First-principles data

compound, space group, system, functional, remark, result
Rh-Cu-Al compound Rh3CuAl4, P4/mmm, -, DFT-PBEsol, -, formation energy -0.9 eV per atom
Zr-Pt-Ag compound ZrPt2Ag, I4/mmm, -, DFT-PBEsol, -, elastic Debye temperature θD 313.2 K
YPd2Zn, Fm-3m, -, PET-OMAD-S (machine-learned potential), -, formation energy -0.7 eV per atom
HfPtSSe3, P3m1, -, rVV10, -, G_VRH 24.09 GPa; VRH-averaged elastic modulus E 60.25 GPa; C11 129.1 GPa; C12 34.31 GPa; C13 17.53 GPa
rubidium thallium copper iodide RbTlCu2I4, I222, -, DFT-HSE06, -, calculated energy band gap 3.8 eV
Y-Ni-Al compound YNi3Al4, Im-3m, -, DFT (LDA), doubtful: the cell and its end members may not have kept one structure, mixing enthalpy with respect to Pm-3m YAl and Pm-3m NiAl 561.4 meV/atom
H2Pb2SOI2, Cm, -, optB86b-vdW, -, hole effective mass (harmonic mean over directions) 1.039 m₀
magnesium cadmium telluride MgCdTe2, Pm, -, RS-DDH, -, calculated energy band gap 2.3 eV
magnesium titanium nitride MgTiN2, R-3m, +2% biaxial strain in the (0001) plane, DFT-r2SCAN, -, volume 10 Å3/atom
Au-Ti-Al compound Au2TiAl, P4/mmm, -, WC, "doubtful: the run may have ended in a false, metastable or unconverged electronic or spin state", DOS within ~0.2 eV of EF 0.838 states/eV per atom; mean Fermi velocity ⟨vF⟩ 4.152 10⁵ m/s; maximum site-projected spin moment 0.000 μB
BGaP2, Cm, -, DFT (LDA), -, "theoretical Vickers hardness (Hv, empirical model) 12.35 GPa; speed of sound (longitudinal, polycrystalline) 7.732 km/s; transverse wave speed cT in a polycrystalline solid 4.606 km/s; elastic Debye temperature θD 610.8 K"
A15 vanadium-gallium, -, -3% biaxial strain in the (001) plane, DFT-PBEsol, -, DOS within ~0.2 eV of EF 1.383 states/eV per atom; average in-plane stress (tensile positive) -7.295 GPa
Rb3SbTe3, R3m, on the lattice of Cs3SbTe3, evGW0@PBEsol, -, calculated direct band gap 2.404 eV
C3Si, P31m, -, DFT-PBEsol, -, formation energy 0.3 eV per atom
Mg-Zn-Ga compound MgZnGa, I4mm, -, DFT-HSE06, doubtful: it includes the strain energy of another functional's geometry, formation energy 0.0 eV per atom
Rh-Pt compound RhPt2, P-3m1, -, DFT-PBEsol, -, volume 15 Å3/atom
calcium gallium oxide Ca3GaO, Pm-3m, -1.6% biaxial strain in the (001) plane, DFT (LDA), "doubtful: the k-mesh, or the interpolation on it, may be too coarse", volume 20 Å3/atom
Y2CN2O2, P-3m1, -1.5% biaxial strain in the (0001) plane, DFT-r2SCAN, -, strain perpendicular to the (0001) plane 1.101 %
Cl3IPt, C2/m, -2.4% biaxial strain in the (001) plane, r²SCAN+D3(BJ), -, calculated direct band gap 0.740 eV
bismuth silver gallium sulfide BiAg2GaS4, I-4, -, r²SCAN+D3(BJ)-ATM, -, volume 24 Å3/atom
copper cadmium titanium sulfide Cu2CdTiS4, I-42m, -1% uniaxial strain along [100], r²SCAN50, -, calculated direct band gap 4.815 eV
calcium indium selenide CaInSe2, P4/mmm, -, DFT (LDA), without LO-TO splitting, maximum zone-center phonon frequency (no LO-TO splitting) 206 cm^-1
Zr-Sn compound Zr3Sn, P63/mmc, -, DFT-r2SCAN, -, DOS within ~0.2 eV of EF 0.809 states/eV per atom
dicobalt silicide (Co2Si), Fm-3m, -, OFR2, -, net magnetic moment μ 0.1 μB per atom